[DFT (PBEsol)] rhombohedral ZnHgSSe [No. 160]: calculated ε(lowest unoccupied) − ε(highest occupied) = 0.000 eV
[DFT (r2SCAN)] trigonal SnSi₅Ge₆ [No. 156]: calculated ε(lowest unoccupied) − ε(highest occupied) = 0.186 eV
[DFT (PBE)] HfSTe, sheet, under +2.4% of biaxial strain in its plane: calculated ε(lowest unoccupied) − ε(highest occupied) = 0.063 eV
[hybrid DFT (HSE06)] In2GaAl2P5 [Cm], neutral P vacancy (site 1 of 5), 30-atom cell: calculated ε(lowest unoccupied) − ε(highest occupied) = 0.000 eV
[HSE03] tarbuttite (HZn₂PO₅), Cu-on-Zn substitution (site 1 of 2), 1 in 8: calculated ε(lowest unoccupied) − ε(highest occupied) = 3.786 eV, net spin magnetisation per cell = 1 Bohr magnetons, highest spin moment of any atom = 0.780 Bohr magnetons
[AM05] rhombohedral Ge₄TeSe₃ [No. 160], Bi-on-Te substitution, 1 in 4: calculated ε(lowest unoccupied) − ε(highest occupied) = 0.000 eV
[DFT (PBEsol)] orthorhombic Ge₄Si [No. 44], neutral Si vacancy, 30-atom cell: calculated ε(lowest unoccupied) − ε(highest occupied) = 0.000 eV
[DFT (PBEsol)] monoclinic Ga₂In₃As₃Sb₂ [No. 8], neutral As-on-In antisite (next to 1 As and 3 Sb), 30-atom cell: calculated ε(lowest unoccupied) − ε(highest occupied) = 0.000 eV
[PBE+D3(BJ)] trigonal PtSnHfSe₆ [No. 156], neutral Sn vacancy, 36-atom cell (remark: doubtful: the moment doesn't fit the electron count, so bands are partly filled on this k-mesh): calculated ε(lowest unoccupied) − ε(highest occupied) = 0.000 eV
[AM05] YCl, atomically thin sheet: calculated ε(lowest unoccupied) − ε(highest occupied) = 0.000 eV
[PBE+D3(BJ)] trigonal MoWS₃Te [No. 156], Br-on-S substitution (site 2 of 3), under +3% of biaxial strain in the (0001) plane (on the ordered crystal's own axes), 1 in 12: calculated ε(lowest unoccupied) − ε(highest occupied) = 0.000 eV
[DFT (PBEsol)] trigonal Hf₂SSe₃ [No. 156], As-on-S substitution, 1 in 4: calculated ε(lowest unoccupied) − ε(highest occupied) = 0.000 eV
[DFT (PBEsol)] trigonal Ag₃Ca₃P₂As [No. 143], neutral interstitial Ag, 27-atom cell: calculated ε(lowest unoccupied) − ε(highest occupied) = 0.000 eV
[hybrid DFT (HSE06)] Mg4STe3 [P3m1], Sb substituting for Te (site 2 of 3), 1 in 12: calculated ε(lowest unoccupied) − ε(highest occupied) = 0.000 eV
[PBE+D4] trigonal Se [No. 152], neutral lattice vacancy, 27-atom cell (remark: doubtful: the moment doesn't fit the electron count, so bands are partly filled on this k-mesh): calculated ε(lowest unoccupied) − ε(highest occupied) = 0.000 eV
[HSE06@PBE] tetragonal AuKF₄ [No. 140], O-on-F substitution, 1 in 16: calculated ε(lowest unoccupied) − ε(highest occupied) = 2.888 eV, net spin magnetisation per cell = 1 Bohr magnetons, highest spin moment of any atom = 0.470 Bohr magnetons